Calculated properties

Compound & Symmetry & Method & Average Bader volume of Y [Å3] & Average Bader volume of Al [Å3] & Average Bader volume of Se [Å3] & Average Bader volume of S [Å3] \\
\hline
Y4AlSeS2 & P2/m & r2SCAN meta-GGA & 16.4 & 33.7 & 31.4 & 28.2 \\